Q: What does DFT (r2SCAN) give for the (001) surface of TiAu2 in I4/mmm (ending in Au over Ti)?
A: The surface formation energy is 1.8 J/m2.

Q: What does r2SCAN+rVV10 give for the (001) facet of monoclinic FeBiO in P2/c, monoclinic (O-terminated, with Fe beneath)?
A: The surface formation energy is 0.6 J/m2.

Q: What does r2SCAN+rVV10 give for the (001) facet of tetragonal IrSrSi in P4/nmm, tetragonal (Sr-terminated, with Si beneath)?
A: The surface formation energy is 0.4 J/m2.

Q: What does DFT (r2SCAN) give for the (101̄1) facet of hexagonal GaCa₆N₅ in P6₃/mcm, hexagonal (CaN-terminated, with Ca beneath)?
A: The surface formation energy is 1.4 J/m2.

Q: What does DFT (r2SCAN) give for the (001) facet of monoclinic CuNaF₃ in P2₁/c, monoclinic (Na-terminated, with F beneath)?
A: The surface formation energy is 0.6 J/m2.

Task: estimate the DFT (r2SCAN) result for the (103) facet of tetragonal Ni₂LaSi₂ in I4/mmm, tetragonal (Ni-terminated, with Si beneath).
Answer: surface formation energy 1.2 J/m2

Q: What does DFT (r2SCAN) give for the (201̄) facet of monoclinic VMg₂N₃ in C2/c, monoclinic (VMg2N3-terminated, with VMg2N3 beneath)?
A: The surface formation energy is 0.7 J/m2.

Q: What does DFT (r2SCAN) give for the (010) facet of krauskopfite (BaSi₂O₄(OH)₂·2H₂O) (terminated by H (out of OH), with O, H, O (out of OH) and H beneath)?
A: The surface formation energy is 0.3 J/m2.

Task: estimate the DFT (r2SCAN) result for the (011) facet of orthorhombic Al₂SrS₄ in Cccm, orthorhombic (terminated by 2 S, with Al beneath).
Answer: surface formation energy 0.3 J/m2

Q: What does r2SCAN+rVV10 give for the (101) surface of La3CBi in Pnma (ending in La over Bi)?
A: The surface formation energy is 0.9 J/m2.

Task: estimate the DFT (r2SCAN) result for the (0001) facet of trigonal Ga₃Pt₂ in P3̄m1, trigonal (Ga-terminated, with Pt beneath).
Answer: surface formation energy 1.2 J/m2

Q: What does DFT (r2SCAN) give for the (101̄) facet of monoclinic RuYO₄ in P2₁/c, monoclinic (terminated by 2 O, with O beneath)?
A: The surface formation energy is 1.5 J/m2.

Task: estimate the DFT (r2SCAN) result for the (112̄0) facet of delafossite ScAgO₂ in R3̄m, rhombohedral (ScAgO2-terminated, with ScAgO2 beneath).
Answer: surface formation energy 1.2 J/m2

Q: What does DFT (r2SCAN) give for the (011) surface of Ba3Si2B6O16 in P-1 (ending in half a plane of Ba over B)?
A: The surface formation energy is 0.7 J/m2.

Task: estimate the DFT (r2SCAN) result for the (112) surface of CrNi2Ir in I-4m2 (ending in CrNi2Ir over CrNi2Ir).
Answer: surface formation energy 2.3 J/m2

Task: estimate the DFT (r2SCAN) result for the (101) facet of tetragonal RhMoNb₂ in P4/mmm, tetragonal (terminated by half a layer of Mo, with Nb beneath).
Answer: surface formation energy 2.5 J/m2

Q: What does DFT (r2SCAN) give for the (10-1) surface of Hf5NbC6 in C2/m (ending in Hf5NbC6 over Hf5NbC6)?
A: The surface formation energy is 1.8 J/m2.

Task: estimate the DFT (r2SCAN) result for the (100) facet of tetragonal Cu₂BaO₂ in I4₁/amd, tetragonal (terminated by half a layer of Cu, with BaCuO₂ beneath).
Answer: surface formation energy 0.7 J/m2

Task: estimate the DFT (r2SCAN) result for the (101) facet of PbFCl-type NdSeF (Se-terminated, with F beneath).
Answer: surface formation energy 0.9 J/m2

Q: What does DFT (r2SCAN) give for the (01-12) surface of Ba3SrBiO6 in R-3 (ending in half a plane of Ba2Sr2 over O)?
A: The surface formation energy is 0.9 J/m2.

Task: estimate the DFT (r2SCAN) result for the (0001) surface of TmMn2 in P63/mmc (ending in half a plane of Mn over Tm).
Answer: surface formation energy 1.6 J/m2

Task: estimate the DFT (r2SCAN) result for the (001) facet of tetragonal W₂B in I4/mcm, tetragonal (terminated by half a layer of B, with 2 W beneath).
Answer: surface formation energy 3.2 J/m2

Q: What does DFT (r2SCAN) give for the (101) surface of Ir2Si in Pnma (ending in Si over Ir)?
A: The surface formation energy is 2.5 J/m2.

Q: What does DFT (r2SCAN) give for the (011̄2) facet of rhombohedral Zn₇Nb₆ in R3̄m, rhombohedral (NbZn₂-terminated, with Nb beneath)?
A: The surface formation energy is 2.1 J/m2.